Simulation summary

| Crystal | Symmetry | Theory | Enthalpy of formation [eV atom⁻¹] |
|---|---|---|---|
| bismuth manganese chromium sulfide BiMnCrS$_{4}$ | P2/m | r2SCAN+rVV10 | -0.6 |
| Re4Tc | P63/mmc | r²SCAN | 0.0 |
| holmium lutetium oxide HoLuO$_{3}$ | Pnma | r²SCAN | -3.8 |
| BrClIn$_{2}$Te$_{2}$ | Pm | r2SCAN+rVV10 | -0.8 |